Compound; Space group; Case; Method; Remark; Result
wurtzite zinc(II) oxide; P63mc; complex formed by an interstitial Li atom and a Cu-for-Zn substitution, charge +1, spin 1/2, about C1 symmetry, nucleus: Cu with 4 O at 1.87 to 2.29 Å and 1 Li at 2.41 Å, part of the defect and with the most spin; r2SCAN on HSE06 geometries; "transition-metal guests' couplings missed their lab check; the orbital term is left out, and may be large"; ⁶³Cu anisotropic hyperfine constant b (A∥ = a + 2b) -224 MHz
the aqueous cleavage of the Ge-O bond of Ge(OH)3-OSiH3 (a cluster model of SiGe's oxide) by H3PO4; -; no further explicit waters, etchant at 1 mol/L, associative path; r2SCAN-D4/SMD//B3LYP-D4; this method missed its lab check; "ΔG‡(25 °C, largest rise from reactants or any earlier minimum) 35.8 kJ mol⁻¹; log10 k (Eyring, per bond, k in s⁻¹, 25 °C, 1 M etchant) 6.5"
breaking of the Ti-N bond of the N-rich Ti nitride cluster model Ti(NH2)3-NHTi(NH2)3 by H3PO4 in water; -; 3 further explicit waters, etchant at 1 mol/L, a path on which the metal first binds the new group; LC-ωPBE-D3(BJ)/SMD//B3LYP-D4; "this method missed its lab check; includes the metal's uptake of water; the metal may hold too few waters; forms with a further bridge, which can be much lower, were left out"; "ΔGRC relative to isolated reactants (T = 25 °C) -499.8 kJ mol⁻¹; Gibbs energy of activation Δ‡G for TS1 measured from the isolated reactants (formation of the Ti-O bond, 25 °C) -492.5 kJ mol⁻¹; Gibbs free energy of the intermediate (bond intact, new non-water ligand on the metal) relative to the separated reactants at 25 °C -558.0 kJ mol⁻¹; Gibbs energy of the second transition state relative to the separated reactants, Ti–O forms and Ti–N breaks, 25 °C -499.9 kJ mol⁻¹"
zinc blende indium(III) phosphide; -; P on the In site, charge +1, spin 1/2, about C3v symmetry, nucleus: In with 4 P at 2.54 to 2.65 Å, 4.8 Å from the atom with the most spin, mean of 6 alike; PBEsol on HSE06 geometries; its structure isn't quite that of the measured centre; local spin population from Voronoi analysis 0.002 electrons
non-crystalline In–Ga–Zn oxide with [In]:[Ga]:[Zn] = 1:4:1; -; "In atom (bonded to 5 O; to 4 O without the defect; 3.85 Å from the defect) at interstitial H (charge -1; as a hydroxyl; nearest metals Ga at 2.4 Å, Ga at 2.5 Å, In at 2.5 Å, Ga at 3.3 Å and Ga at 3.5 Å)"; DFT-r2SCAN; "not checked against measurements; a learned potential made the glass; the structure isn't a minimum in HSE06; metals trap two of the electrons, and in HSE06 such forms are almost never as stable as charge +1; includes a lasting rearrangement of the glass; without the cell's charged background, about 0.2 eV higher per unit of positive charge; with the core hole its sign may differ"; "initial-state contribution to the In 1s binding energy shift from the average over In atoms in the defect-free film 0.24 eV; initial-state indium 1s core-electron binding energy minus that of the same atom without the defect 0.04 eV"
the reaction Ti(N(CH3)2)4* → Ti(CH3NCH2)(N(CH3)2)3* + H* on Si-terminated C54-TiSi2(111) precovered with 3.9 N(CH3)2 per nm²; -; 1.82 nm² cell; harmonic transition-state theory on r2SCAN+rVV10//rev-vdW-DF2; "the same calculation in rev-vdW-DF2 missed its lab check on clean surfaces' barriers; the search may have missed a lower arrangement of the layer; may be too fast, as any rise to the separated fragments isn't counted"; "log10(k1/s⁻¹), forward step, T = 200 °C -4.2; log10(k1/s⁻¹), forward step, T = 300 °C -1.4; log10(k1/s⁻¹), forward step, T = 400 °C 0.7; log10 of the probability of reaction per impinging gas molecule at 300 °C, provided the layer does not block it -14.6"
interstitial O at the interface between SiO2 and Si0.75Ge0.25(110) strained to the Si lattice; -; 0.3 Å into the Si0.75Ge0.25 from interface 1, bonded to 2 Si at charge 0, bonded to 2 Si at charge -2; DFT-HSE06; one site in one model; "net magnetic moment (spin only) in charge state -2 0.00 Bohr magnetons; shortest bond length of the O atom, to Si, charge state -2 1.731 Å; IAO charge on the oxygen atom (q = -2) -0.97 e"
monoclinic HfO2; P21/c; W on Hf's site next to a vacancy of O, on the O site with 4 Hf neighbours at a mean 2.20 Å, net spin 1 μB at charge +1 and 2 μB at charge 0; DFT-HSE06; -; "(+1/0) level relative to the valence band maximum 3.75 eV; donor ionization energy (+1/0) 1.97 eV"
an isolated pair of neutral V and Ru atoms; -; lowest electronic state found, head-on collision, by centre-of-mass energy; scalar-relativistic CCSD(T); "not checked against measurements; a point of its curve is missing; less sure, as one determinant describes the pair poorly"; "classical turning point at 1 eV 1.485 Å; classical turning point at 3 eV 1.445 Å"
pristine Pd(111); -; ordered monolayer of the carboxylic acid C19H38O2 (R-COOH → RCOO* + ½ H2, R = octadecyl), 4.36 molecules per nm², 2 per cell; r2SCAN+rVV10 on rev-vdW-DF2 geometries; "this kind of calculation missed its lab check; r2SCAN+rVV10's magnetism here may be an artefact; such changes were mostly too negative"; work function difference (coated minus uncoated) -1.11 eV
Ga diffusion along the symmetric tilt grain boundary of hcp Ru with boundary plane (11-21) and tilt axis [1-100]; -; -; RPBE; the same calculation in r2SCAN missed its lab check; ΔE for moving the solute from its most stable bulk Ru site to the segregation site (negative = downhill) -0.57 eV
zinc blende SiGe; -; complex formed by a vacancy on the Si sublattice and a B-for-Si substitution, an ordered alloy, net spin 1 μB at charge 0 and 2 μB at charge -1; DFT-r2SCAN; "the spin is unsure; such values missed their lab check"; full width at half maximum of the emission band at 0 K for electron capture at charge 0 0.07 eV
tetragonal P42/nmc phase of HfO2 with 3.12% of the O sublattice left vacant without charge compensation; -; clamped to the polar phase's (111) plane at 0% biaxial strain, in its own lowest orientation, Hf32O62 cell; r2SCAN+rVV10; this method missed its lab check; relative energy with respect to the ferroelectric Pca2_1 film 73.4 meV per formula unit
clean amorphous InGaZnO4 surface; -; one impact of a neutral 35 eV Ar atom, incident along the normal, aimed at a point 0.1 Å from the middle of the widest gap between the top atoms, on a line that passes 1.13 Å from O 1.8 Å below the top and 1.83 Å from Zn 2.4 Å below the top, slab at 0 K; r2SCAN molecular dynamics; "not checked against measurements; one trajectory, not a mean; a learned potential made the glass"; "count of broken slab bonds among the remaining atoms after relaxation 10; new-bond count of the slab between retained atoms, after relaxing 13"
monoclinic ZrO2; P21/c; Ga on Zr's site next to a vacancy of O, charge +2, spin 1/2, on the O site with 3 Zr at a mean 2.09 Å, about C1 symmetry, nucleus: Ga with 5 O at 1.92 to 2.03 Å, part of the defect, 1.97 Å from the atom with the most spin; r2SCAN on HSE06 geometries; -; local spin population from Voronoi analysis -0.010 electrons
an extra Rh atom in amorphous AlN; -; Fermi level at mid-gap; DD-PBE0 on r2SCAN geometries; "not checked against measurements; a learned potential made the glass; no lower charge was tried"; equilibrium charge state 0.00 e
amorphous Ga2O3; -; "Ga atom (bonded to 4 O; 3.35 Å from the defect) at an O vacancy holding one H (charge -1; as H on metal; the missing O was bonded to 3 Ga; nearest metals Ga at 1.6 Å, Ga at 1.9 Å, Ga at 2.1 Å, Ga at 3.2 Å and Ga at 3.4 Å)"; LAK on r2SCAN geometries; "such values missed their lab check; a learned potential made the glass; metals trap two of the electrons"; quadrupole interaction constant C_Q of the ⁷¹Ga nucleus 12.2 MHz
α-cristobalite SiO2(101) with 4.9 NH2 per nm²; -; "etch step (*O)SiF3 + HF(g) + HF(g) → *OH + HF(g) + SiF4(g) (HF breaking the last Si-O back bond, with a second HF as the proton's relay; once the site has reacted with 2 HF), 1.63 nm² cell"; r2SCAN+rVV10; the surface is metastable, as it has a lower form; Δμ⊥ per cell (outward positive, post-step minus pre-step surface, any gas product gone) 0.13 e Å
reaction Co(acac)2* → Co(CH3C(O)CHC(CH2)O)(acac)* + H* on Co/Si-terminated CoSi(100) precovered with 6.4 Cl per nm²; -; 1.56 nm² cell, acac: acetylacetonate; harmonic transition-state theory on RPBE//rev-vdW-DF2; "any barrier to entering the layer is left out; may be too fast, as any rise to the separated fragments isn't counted"; log10 of the probability of reaction per impinging gas molecule at 300 °C, provided the layer does not block it -31.7
an extra Ir atom in amorphous SiBCN with 8% H; -; charge 0, mean over cells; HSE06 on r2SCAN geometries; "not checked against measurements; the glass is a bond-switching model; the guest binds to a flaw of the glass in some cells; charge or spin leaves the guest in some cells; may be too low, as a lower state was found; a lower path may be missing"; migration barrier over 10 Å from the lowest-energy site 5.08 eV
amorphous In-Ga mixed oxide with a molar In-to-Ga ratio of 1:2; -; "Ga atom (bonded to 5 O; 3.49 Å from the defect) at an O vacancy (charge +2; the missing O was bonded to 1 In and 2 Ga; nearest metals Ga at 2.1 Å, Ga at 2.4 Å, Ga at 2.8 Å, In at 3.2 Å and Ga at 3.4 Å)"; LAK on r2SCAN geometries; "such values missed their lab check; a learned potential made the glass; includes a lasting rearrangement of the glass"; quadrupole interaction constant C_Q of the ⁷¹Ga nucleus 19.6 MHz
hexagonal wurtzite AlN with a cation-site Si fraction of 4.17% and an anion-site C fraction of 4.17%; -; stress-free, one quasi-random Al46Si2C2N46 cell, lowest unconstrained path found for polarization reversal in 48 formula units; r2SCAN+rVV10; not checked against measurements; ferroelectric switching barrier 91.5 meV per formula unit
gas-phase dissociative electron attachment e⁻ + La(NH2)(OEt)2 → La(NH2)(OEt)⁻ + OEt; -; -; ωB97M-V//ωB97X-D3(BJ); "not checked against measurements; a structure keeps a stray imaginary mode"; thermochemical threshold at 0 K 4.08 eV
HZO (HfZrO4); Pc; complex formed by a Sc-for-Hf substitution and an Al-for-Hf substitution, polar orthorhombic phase, Hf and Zr in alternate (001) planes, charge -1, spin 1/2, about C1 symmetry, nucleus: O with 1 Al at 1.99 Å, 1 Hf at 2.05 Å and 1 Zr at 2.19 Å, 2.33 Å from the atom with the most spin; DFT-HSE06; this charge is never the stable one; p-projected spin magnetization within the atom's PAW sphere 0.161 electrons